Relaxed structures from a DFT study of these cases:
- solid In(C9H15O2)3 (C9H15O2 has SMILES CCCCC(C(C)=O)=C(C)[O-]); molecular crystal, hypothetical packing copied from the Co analogue
- gaseous In(C9H15O2)3 (C9H15O2 has SMILES CCCCC(C(C)=O)=C(C)[O-]); hypothetical packing copied from the Co analogue

They can include metastable forms, forms that only their symmetry keeps from distorting, and reference structures, such as a clean host or a free molecule. Many lattices were held, and may come from another functional.

The crystal (In(C9H15O2)3), relaxed in rev-vdW-DF2 with the lattice free:
{"group": "P-1", "cell": {"a": 7.937, "b": 11.768, "c": 15.699, "alpha": 81.39, "beta": 77.37, "gamma": 78.26}, "sites": [["C", "2i", 0.0048, 0.2721, 0.5388], ["C", "2i", 0.0131, 0.8483, 0.7909], ["C", "2i", 0.0181, 0.4841, 0.2193], ["C", "2i", 0.051, 0.1658, 0.1172], ["C", "2i", 0.0725, 0.7663, 0.9417], ["C", "2i", 0.0747, 0.6509, 0.5352], ["C", "2i", 0.0958, 0.1419, 0.7634], ["C", "2i", 0.1176, 0.4114, 0.8062], ["C", "2i", 0.1545, 0.4394, 0.1413], ["C", "2i", 0.1815, 0.8414, 0.9717], ["C", "2i", 0.1973, 0.792, 0.753], ["C", "2i", 0.2069, 0.2387, 0.5172], ["C", "2i", 0.2238, 0.119, 0.0763], ["C", "2i", 0.2364, 0.9864, 0.5453], ["C", "2i", 0.2392, 0.36, 0.7255], ["C", "2i", 0.2747, 0.6197, 0.512], ["C", "2i", 0.2757, 0.1688, 0.4388], ["C", "2i", 0.2762, 0.1312, 0.9775], ["C", "2i", 0.2769, 0.0465, 0.4531], ["C", "2i", 0.2883, 0.1403, 0.7589], ["C", "2i", 0.2966, 0.7726, 0.0354], ["C", "2i", 0.3413, 0.2268, 0.356], ["C", "2i", 0.359, 0.2446, 0.7443], ["C", "2i", 0.3694, 0.3517, 0.3483], ["C", "2i", 0.4113, 0.6365, 0.2502], ["C", "2i", 0.4419, 0.6797, 0.9931], ["C", "2i", 0.4664, 0.7525, 0.2492], ["H", "2i", 0.0026, 0.2782, 0.9997], ["H", "2i", 0.0151, 0.2284, 0.7545], ["H", "2i", 0.0198, 0.5692, 0.5514], ["H", "2i", 0.0339, 0.6821, 0.4012], ["H", "2i", 0.0353, 0.6963, 0.5952], ["H", "2i", 0.0419, 0.0972, 0.8275], ["H", "2i", 0.0491, 0.3432, 0.8471], ["H", "2i", 0.0494, 0.5872, 0.7442], ["H", "2i", 0.0548, 0.8076, 0.4443], ["H", "2i", 0.0813, 0.089, 0.714], ["H", "2i", 0.0851, 0.51, 0.2663], ["H", "2i", 0.0916, 0.9143, 0.0038], ["H", "2i", 0.0918, 0.416, 0.0918], ["H", "2i", 0.0987, 0.0134, 0.5775], ["H", "2i", 0.1574, 0.349, 0.6799], ["H", "2i", 0.1619, 0.6953, 0.9077], ["H", "2i", 0.1736, 0.1157, 0.946], ["H", "2i", 0.1955, 0.4368, 0.8486], ["H", "2i", 0.2124, 0.7316, 0.0926], ["H", "2i", 0.2137, 0.8, 0.6812], ["H", "2i", 0.2271, 0.6992, 0.7782], ["H", "2i", 0.2333, 0.5066, 0.1087], ["H", "2i", 0.2447, 0.3611, 0.1622], ["H", "2i", 0.2456, 0.4117, 0.3681], ["H", "2i", 0.2527, 0.1893, 0.5758], ["H", "2i", 0.2597, 0.8919, 0.5416], ["H", "2i", 0.2628, 0.3193, 0.5061], ["H", "2i", 0.2642, 0.8822, 0.9139], ["H", "2i", 0.288, 0.6525, 0.2259], ["H", "2i", 0.2941, 0.8361, 0.7696], ["H", "2i", 0.3, 0.2207, 0.953], ["H", "2i", 0.3172, 0.5653, 0.4571], ["H", "2i", 0.318, 0.4254, 0.6891], ["H", "2i", 0.3197, 0.005, 0.5876], ["H", "2i", 0.3289, 0.5695, 0.5681], ["H", "2i", 0.335, 0.6987, 0.492], ["H", "2i", 0.3548, 0.834, 0.0618], ["H", "2i", 0.3878, 0.5934, 0.318], ["H", "2i", 0.3892, 0.6112, 0.9716], ["H", "2i", 0.3976, 0.0695, 0.9574], ["H", "2i", 0.4259, 0.3778, 0.2796], ["H", "2i", 0.4592, 0.3601, 0.3907], ["H", "2i", 0.4717, 0.3648, 0.9611], ["H", "2i", 0.4763, 0.2802, 0.065], ["H", "2i", 0.4893, 0.4239, 0.7898], ["In", "2i", 0.3456, 0.0195, 0.2533], ["O", "2i", 0.0704, 0.0899, 0.2674], ["O", "2i", 0.3165, 0.9756, 0.3936], ["O", "2i", 0.3421, 0.8406, 0.2414], ["O", "2i", 0.3501, 0.0664, 0.1156], ["O", "2i", 0.3744, 0.0358, 0.7723], ["O", "2i", 0.3891, 0.183, 0.282]]}

A free molecule (27 C, 45 H, 1 In and 6 O atoms), relaxed in rev-vdW-DF2:
79
pbc="F F F"
H 4.202 -0.589 -2.223
H 3.343 0.193 -3.563
H 2.899 -1.472 -3.063
H 0.551 3.63 0.669
H 1.513 4.038 -0.789
H 2.333 3.527 0.697
H 3.444 -1.632 2.836
H 2.778 -1.448 4.49
H 3.381 -0.027 3.618
H -1.881 1.393 4.323
H -2.014 -0.245 4.985
H -2.961 0.208 3.532
H -4.797 -0.396 -1.033
H -4.506 -1.149 -2.614
H -3.714 0.408 -2.199
H -0.898 -5.254 0.06
H -2.385 -5.39 -0.937
H -2.506 -5.026 0.796
H 3.423 5.721 -2.64
H 4.741 4.811 -1.869
H 5.06 5.761 -3.331
H 1.28 4.459 3.247
H 3.055 4.383 3.159
H 2.25 4.571 4.733
H -5.594 -4.543 -5.007
H -6.627 -5.857 -4.398
H -4.859 -6.05 -4.419
H 3.614 3.018 -1.074
H 4.235 1.702 -2.039
H -0.021 0.367 5.624
H 1.693 0.186 5.319
H -4.309 -4.203 -0.435
H -5.043 -2.728 -1.015
H 4.886 3.305 -3.895
H 3.64 4.259 -4.703
H 2.06 2.079 2.914
H 3.039 2.192 4.389
H -6.428 -4.046 -2.666
H -5.693 -5.541 -2.083
H 1.982 3.6 -2.918
H 2.586 2.248 -3.867
H 0.974 2.559 5.747
H -0.009 2.523 4.276
H -3.42 -4.681 -2.75
H -4.151 -3.193 -3.336
O 1.352 -0.884 -1.346
O 0.358 1.289 0.252
O 1.4 -1.291 1.681
O -1.321 -0.568 1.989
O -1.828 -0.473 -1.022
O -0.633 -2.881 -0.056
C 2.196 0.018 -1.707
C 1.324 1.909 -0.328
C 1.492 -0.781 2.86
C -0.896 -0.136 3.125
C -2.831 -1.26 -1.206
C -1.785 -3.362 -0.368
C 2.247 1.361 -1.255
C 0.453 -0.123 3.569
C -2.888 -2.641 -0.892
C 3.217 -0.485 -2.707
C 1.435 3.366 0.077
C 2.853 -0.985 3.495
C -2.003 0.335 4.047
C -4.034 -0.566 -1.812
C -1.902 -4.85 -0.111
C 4.32 5.112 -2.84
C 2.181 4.074 3.752
C -5.674 -5.331 -4.24
C 3.317 2.276 -1.829
C 0.764 0.579 4.88
C -4.178 -3.394 -1.172
C 3.974 3.904 -3.713
C 2.111 2.555 3.91
C -5.583 -4.738 -2.835
C 2.889 3.001 -3.118
C 0.906 2.109 4.739
C -4.271 -3.995 -2.584
In -0.111 -0.82 0.217

A free molecule (27 C, 45 H, 1 In and 6 O atoms), relaxed in rev-vdW-DF2:
79
pbc="F F F"
H -2.368 1.582 2.874
H -0.703 1.166 3.384
H -1.915 -0.117 3.101
H -3.369 1.4 -2.057
H -3.307 -0.368 -2.115
H -2.206 0.591 -3.152
H -0.523 -4.073 -0.398
H 0.492 -3.614 0.999
H 1.153 -4.641 -0.313
H 3.014 -2.446 -4.375
H 2.852 -0.671 -4.549
H 1.478 -1.754 -4.923
H 3.421 5.29 -0.657
H 1.767 5.407 -0.032
H 2.038 4.807 -1.694
H 5.24 2.135 2.641
H 4.658 0.437 2.606
H 3.796 1.673 3.563
H -4.207 -4.038 1.446
H -2.903 -4.117 0.243
H -2.546 -4.415 1.961
H -3.031 -2.068 -4.14
H -3.966 -2.924 -2.889
H -3.335 -3.812 -4.294
H 0.386 4.954 4.983
H -0.122 3.253 5.102
H -0.529 4.203 3.655
H -3.661 0.39 1.622
H -4.105 0.604 -0.056
H 1.502 -3.921 -3.775
H 0.63 -4.58 -2.409
H 4.149 3.943 2.749
H 3.775 5.089 1.477
H -1.797 -2.104 1.335
H -3.129 -2.021 2.5
H -1.619 -2.502 -2.081
H -1.923 -4.24 -2.246
H 2.316 3.367 4.518
H 1.392 2.657 3.177
H -3.443 -1.783 -0.541
H -4.753 -1.627 0.635
H -0.782 -4.246 -4.469
H -0.529 -2.498 -4.351
H 1.316 4.929 2.076
H 2.339 5.575 3.367
O 0.18 1.081 1.178
O -0.43 0.752 -1.57
O 1.143 -1.541 0.041
O 2.275 -0.341 -2.264
O 2.042 2.518 -1.034
O 3.147 0.675 0.786
C -1.067 0.785 1.317
C -1.614 0.573 -1.101
C 0.957 -2.523 -0.772
C 1.894 -1.445 -2.808
C 2.51 3.372 -0.19
C 3.468 1.749 1.425
C -1.971 0.467 0.271
C 1.19 -2.501 -2.171
C 3.104 3.071 1.064
C -1.546 0.86 2.754
C -2.689 0.539 -2.169
C 0.493 -3.791 -0.084
C 2.333 -1.588 -4.251
C 2.432 4.805 -0.671
C 4.35 1.489 2.628
C -3.145 -3.801 1.272
C -3.107 -3.01 -3.574
C 0.254 4.021 4.409
C -3.401 0.07 0.602
C 0.735 -3.674 -3.024
C 3.372 4.219 2.02
C -2.875 -2.309 1.463
C -1.81 -3.302 -2.82
C 1.56 3.591 3.742
C -3.672 -1.444 0.486
C -0.603 -3.424 -3.751
C 2.111 4.657 2.794
In 1.437 0.529 -0.497
